Calculated properties

Compound, Space group, Case, Functional, Remark, Result
Ba2 Bi1 O6 Sb1, #123, -, GGA-PBEsol, -, D(E) averaged from about 0.2 eV below to about 0.2 eV above EF 0.149 states/eV per atom
Al1 P3 Sc2, #187, -, MS2, -, D(E) averaged from about 0.2 eV below to about 0.2 eV above EF 0.154 states/eV per atom
KLiNb2O6, R3, -, HSE06@PBE, -, theoretical lowest direct band-gap energy E_dir 4.540 eV
Al2 Lu1 O6 Y1, #121, under 5 GPa, GGA-PBE, -, unit cell dimension a 5.173 Å; c-axis lattice parameter 7.389 Å; D_calc 6.949 g/cm3; average nearest-neighbor distance 1.953 Å; minimum first-shell coordination distance d_min of Al 1.847 Å; first-shell Al bond distance (max.) 1.888 Å
Ge1 Si3, #160, -, HSEsol, -, theoretical lowest direct band-gap energy E_dir 1.786 eV
Ba1 Hf2 O6 Sr1, #44, under 20 GPa, r²SCAN, doubtful: two programs disagree under PBEsol, minimum first-shell coordination distance d_min of Ba 2.556 Å
LaYSc2O6, P4/mmm, -, LDA, -, mh* (harmonic average over directions) 0.701 m0
Mg3 N2 O8, #14, uniaxial strain ε = -2% along [001], PBE+D3, -, mh* (harmonic average over directions) 6.377 m0